| crystal | symmetry | case | functional | remark | Mo 3d binding energy shift with respect to the pristine bulk [eV] |
|---|---|---|---|---|---|
| molybdenite (MoS$_{2}$) | P6$_{3}$/mmc, no. 194 | point defect H$_{i}$, 2H polytype, at the measured lattice, charge +1, atom: Mo with 6 S at 2.37 to 2.42 Å, 3.4 Å from the defect | HSE06 ΔSCF on r2SCAN geometries | such values missed their lab check, which had only other elements | 0.45 |